{"formula": "Si₄C₃Ge", "sg": "Cm, no. 8", "xc": "revPBE", "density of states within about 0.2 eV of the Fermi level [states/eV per atom]": 0.109}
{"formula": "SnSiO₄", "sg": "P2₁/c, no. 14", "case": "at 8 GPa", "xc": "PBEsol", "lattice constant a [Å]": 5.202, "lattice constant b [Å]": 4.506, "lattice constant c [Å]": 5.210, "density [g/cm³]": 6.130, "mean distance to the nearest neighbour [Å]": 1.807, "shortest distance from Sn to its first shell of neighbours [Å]": 1.997}
{"formula": "MoSi₇C₈", "sg": "R3m, no. 160", "case": "under uniaxial strain of +1% in the [0001] direction", "xc": "MACE-MPA-0 (machine-learned potential)", "energy relative to the unstrained cell [meV/atom]": 1.413, "uniaxial stress, positive in tension [GPa]": 4.191}
{"formula": "calcite-type VBO3", "sg": "R-3c", "case": "no spin", "xc": "r²SCAN", "remark": "doubtful: it includes the strain energy of another functional's geometry", "energy relative to the ferromagnetic start [meV per V atom]": 1395}
{"formula": "AuIn₃PAs₃", "sg": "Amm2, no. 38", "xc": "SevenNet-l3i5 (machine-learned potential)", "volume [Å³/atom]": 28}
{"formula": "SnCd₂Zn₃O₆", "sg": "P3m1, no. 156", "xc": "LDA", "remark": "doubtful: it includes the strain energy of another functional's geometry", "energy of formation [eV/atom]": -1.3}
{"formula": "Mg2Zn4S3Se3", "sg": "P3m1", "xc": "BLYP", "volume [Å³/atom]": 24}
{"formula": "BaAl2HfO6", "sg": "R32", "case": "at 3 GPa", "xc": "PBE", "lattice constant a [Å]": 5.365, "lattice constant c [Å]": 13.19, "density [g/cm³]": 7.056, "mean distance to the nearest neighbour [Å]": 2.003, "shortest distance from Ba to its first shell of neighbours [Å]": 2.505, "longest distance from Ba to its first shell of neighbours [Å]": 2.860}